Simulation summary

compound; space group; system; method; remark; highest-frequency Γ mode without LO–TO splitting [1/cm]
A15 Nb3Pt; Pm-3n; P = 4 GPa; PET-OMat-S (machine-learned potential); without LO-TO splitting; 302